{"compound": "monoclinic hafnium oxide", "space_group": "P2₁/c", "system": "pair made of an O monovacancy and substitutional Ti on the Hf site, charge -1, spin 1/2, on the O site with 3 Hf at a mean 2.08 Å, about C1 symmetry, nucleus: Hf with 6 O at 2.03 to 2.28 Å, 3.79 Å from the atom with the most spin", "method": "PBEsol on HSE06 geometries", "remark": "hardly checked against measurements for such a metal; the isotropic part lacks core polarization", "isotropic hyperfine coupling constant of ¹⁷⁷Hf [MHz]": -48.0, "b(¹⁷⁷Hf) in A∥ = a + 2b [MHz]": -2.07}
{"compound": "hafnon (hafnium silicate)", "system": "substitutional Al on the Si site, charge +1, spin 1, about C2 symmetry, nucleus: Hf with 8 O at 2.05 to 2.29 Å, 2.19 Å from the atom with the most spin, mean of 2 alike", "method": "PBEsol on HSE06 geometries", "remark": "a lower, rearranged state exists; not a gapped ground state in this method; the isotropic part lacks core polarization", "isotropic hyperfine coupling constant of ¹⁷⁷Hf [MHz]": -5.21, "b(¹⁷⁷Hf) in A∥ = a + 2b [MHz]": -0.20}